3C-SiC, Fe incorporated on the Si sublattice, charge state -1, 5 unpaired electrons by PBEsol (partly with r2SCAN force constants) + T-matrix (remark: not checked against measurements; the defect's scattering is probably a little low; a weak resonance can come from the cell's size; leaves out scattering by the defect's spin or reorientation) -> frequency of resonant phonon scattering 6.0 THz